{"formula": "Al2CS", "sg": "P3m1", "case": "-2.4% biaxial strain in the (11-20) plane, other dimensions held", "xc": "PBEsol+D3", "strain energy per atom [meV/atom]": 14.44, "average in-plane stress (tensile positive) [GPa]": -6.681}
{"formula": "AgRbSe", "sg": "F-43m", "xc": "PBE0", "calculated minimum direct band gap [eV]": 1.812}
{"formula": "GeP2Pb", "sg": "P3m1", "case": "-3.6% biaxial strain in the (0001) plane", "xc": "PBE+D3(BJ)", "strain energy per atom [meV/atom]": 24.74, "average in-plane stress (tensile positive) [GPa]": -4.245}
{"formula": "Si5C4Ge", "sg": "Cm", "case": "+6.75% shear strain between [100] and [010]", "xc": "SCAN", "DOS within ~0.2 eV of EF [states/eV per atom]": 0.102}